{"formula": "Nb13W3", "sg": "Amm2", "xc": "DFT (r2SCAN)", "electrons per atom (filled shells, Nb 4d)": 4.2, "band centre from the Fermi level (filled shells, Nb 4d) [eV]": -1.74, "electrons per atom (filled shells, W 5d)": 4.9, "band centre from the Fermi level (filled shells, W 5d) [eV]": -2.03}